DFT results

According to PBE, Ge5Si9 (Cm) (+3.6% shear strain between [001] and [010]) has an average nearest-neighbor distance ⟨d_NN⟩ of 2.383 Å, a shortest bond length from Ge to its first coordination sphere of 2.403 Å and a longest Ge–X distance (X = first-shell neighbor) of 2.490 Å.
At the PBEsol level, KLaSn2O6 (P4/mmm, no. 123) ([110], [001] shear strain component = +4.5%) shows an average nearest-neighbor distance ⟨d_NN⟩ of 2.178 Å, a shortest bond length from Sn to its first coordination sphere of 2.008 Å and a longest Sn–X distance (X = first-shell neighbor) of 2.072 Å.